compound	space group	system	method	median mean free path of heat-carrying phonons [nm]	median phonon group velocity (heat-carrying modes) [km/s]	median lifetime of the phonons responsible for heat conduction [ps]
half-Heusler CoVGe	-	at T = 600 K	r2SCAN	28	3.5	6.4
orthorhombic CrGaSe3	Pnma	at T = 300 K	r2SCAN	100	1.9	49
itsiite (CaBa2Si4B2O14)	-	at T = 600 K	r2SCAN	2.3	2.3	1.2
trigonal Pt2AgSe3	P-3m1	at T = 600 K	r2SCAN	6.5	1.5	4.4
Ag3NSeO3	R3c	at 300 K	r2SCAN	3.6	1.4	3.2
orthorhombic CsP7	Pbcm	at T = 300 K	r2SCAN+rVV10	6.0	1.4	4.5
monoclinic Al2SrTeO6	C2/c	at T = 600 K	r2SCAN	16	2.9	5.5
tetragonal Sr2TeF2	I4/mmm	at T = 300 K	r2SCAN	14	2.2	6.5
MgGaAlTe3Se	P1	at 600 K	r2SCAN+rVV10	42	1.9	20
orthorhombic ZrGeTe4	Cmc21	at T = 300 K	r2SCAN+rVV10	51	1.6	29
triclinic U3CuO10	P-1	at T = 300 K	r2SCAN	31	2.4	11
triclinic Cr3Ca3N5	P-1	at T = 600 K	r2SCAN	13	3.5	3.1
rhombohedral RuSr3LiO6	R-3c	at T = 300 K	r2SCAN	22	3.1	5.8
cubic BaF2	Fm-3m	at 300 K	r2SCAN	50	2.3	17
CaTi2O4-type magnesium chromite	-	at T = 300 K	r2SCAN+U	41	4.9	7.0
InSbSe4	P2/m	at 600 K	r2SCAN+rVV10	12	2.1	5.2
Ag2BeSnTe4	I-42m	at 300 K	r2SCAN+rVV10	40	1.4	24
monoclinic HoLiO2	P21/c	at T = 300 K	r2SCAN	45	2.7	15
Ni2GaSeS2	P1	at 300 K	r2SCAN	31	2.5	13
cubic Ca4As2Te	Fd-3m	at T = 600 K	r2SCAN+rVV10	12	1.9	6.2
rhombohedral cadmium sulfide	R3m	at T = 300 K	r2SCAN+rVV10	100	1.8	52
B19 PtV	Pmma	at T = 600 K	r2SCAN	18	2.5	7.4
monoclinic Pt2BaS4	P21/m	at T = 600 K	r2SCAN	13	1.8	6.8
Na2MnTiS4	P2/m	at 300 K	r2SCAN	5.8	2.8	2.3
RuAsP	Pmn21	at 300 K	r2SCAN	82	3.5	22
tetragonal Ca5Sb3F	I4/mcm	at T = 600 K	r2SCAN+rVV10	5.1	2.3	2.1
double perovskite WMnCa2O6	-	at T = 300 K	r2SCAN+U	24	3.0	6.5
Na6Mg2(CO3)4(SO4)	Fd-3	at 300 K	r2SCAN	17	3.2	3.5
trigonal Cr2MnO8	P-3	at T = 600 K	r2SCAN+U+rVV10	13	3.0	4.0
orthorhombic Si2Se	Cmcm	at T = 600 K	r2SCAN+rVV10	22	3.1	6.8
Y3(BO3)S3	P-1	at 300 K	r2SCAN	30	3.1	8.2
rhombohedral InYBa3S6	R-3c	at T = 600 K	r2SCAN+rVV10	16	2.4	5.5